DFT results

formula, space group, system, method, remark, result
Cu, Fm-3m, "free-standing 0.62 nm thick (111) film, 3 atomic layers, with 9 Cl atoms/nm² adsorbed in an ordered layer on the top face", RPBE on rescaled r2SCAN geometries, -, density of states at the Fermi level (per atom of the conductor) 0.365 states/(eV atom)
amorphous Cu80N20, -, melt-quenched, r2SCAN on PBEsol geometries, "some light atoms bonded to each other; partly a metal with trapped N2 molecules; its elements have begun to separate, so it may depend on the cell's size; not fully relaxed; a learned potential made the glass", density of states at the Fermi level 0.25 states/(eV atom)
NiAl, "Pm3̄m, #221", "freestanding (100) thin film (t = 1.29 nm), 9 atomic layers, Al-terminated on both sides, ordered N adlayer of 6.1 atoms/nm² on the top surface", DFT-r2SCAN, -, density of states at the Fermi level (per atom of the conductor) 0.476 states/(eV atom)
Mo₂N, "I4₁/amd, #141", "Al randomly substituted for Mo, Mo-site fraction 9%, overall site fraction 6.2/100", DFT-PBEsol, "the perfect host distorts too; even the perfect host changes shape in PBEsol, so it may not keep this structure", density of states at the Fermi level 0.53 states/(eV atom)
a-TiAl, -, from a melt-quench simulation, r2SCAN on PBEsol geometries, a learned potential made the glass, density of states at the Fermi level 0.84 states/(eV atom); energy above the P4/mmm crystal 0.227 eV/atom
WSi₂, "I4/mmm, #139", "free-standing [001] nanowire (d = 1.03 nm), W₁₆Si₃₂ per period, 48 atoms in total", DFT-r2SCAN, -, density of states at the Fermi level 0.390 states/(eV atom)
a-Al₂Ca, -, from a melt-quench simulation, LDA on PBEsol geometries, a learned potential made the glass, density of states at the Fermi level 0.49 states/(eV atom); energy above the Fd-3m crystal 0.209 eV/atom
Al, "Fm3̄m, #225", "Si randomly substituted for Al, 2.9 defects per 100 lattice sites", DFT-PBEsol, -, density of states at the Fermi level 0.39 states/(eV atom)
Ni3Si, Pm-3m, "randomly placed Si atoms on Ni sites, 5.8 per 100 lattice sites, or 8% of the Ni sites", LDA on PBEsol geometries, -, density of states at the Fermi level 0.61 states/(eV atom)
Rh, "Fm3̄m, #225", "randomly distributed N interstitials, 5.8 defects per 100 lattice sites", DFT-PBEsol, -, density of states at the Fermi level 1.4 states/(eV atom)
a-Mo₈₀N₂₀, -, from a melt-quench simulation, r2SCAN on PBEsol geometries, a learned potential made the glass, density of states at the Fermi level 0.65 states/(eV atom)
TiSi2, Fddd, "randomly placed interstitial C atoms, 2.9 per 100 lattice sites", r2SCAN on PBEsol geometries, -, density of states at the Fermi level 0.29 states/(eV atom)
RhAl, "Pm3̄m, #221", "Al randomly substituted for Rh, Rh-site fraction 24%, overall site fraction 11.8/100", r2SCAN on PBEsol geometries, "a cell changed shape, which a film might not allow", density of states at the Fermi level 0.35 states/(eV atom)
Al₃V, "I4/mmm, #139", "Al randomly substituted for V, 6.2 point defects per 100 sites of the D0₂₂ lattice, corresponding to 25% of the vanadium sites", r2SCAN on PBEsol geometries, -, density of states at the Fermi level 0.32 states/(eV atom)
NiSi, "Pnma, #62", "randomly distributed N interstitials, 3.1 defects per 100 lattice sites", LDA on PBEsol geometries, "a cell changed shape, which a film might not allow", density of states at the Fermi level 0.29 states/(eV atom)
WC, "P6̄m2, #187", "free-standing [0001] nanowire (d = 1.33 nm), W₁₉C₁₉ per period, 38 atoms in total", PBEsol + non-self-consistent spin-orbit coupling on rescaled r2SCAN geometries, partly reconstructed from the ideal cut; functionals differ widely on its moments, density of states at the Fermi level 0.415 states/(eV atom)